First-principles data

formula & space group & case & functional & remark & conduction band minimum below the vacuum level [eV] & experiment \\
\hline
ordered InTe₀.₆₂₅Se₀.₁₂₅S₀.₂₅ & - & 2D sheet & GGA-PBEsol & doubtful & 4.26 & - \\
ZnO & #87 & (100)-oriented surface, 8.2 Å thick layer & HSE & - & 3.50 & ZnO (P63mc): electron affinity = 4.3 eV (quoted as conduction band energy) \\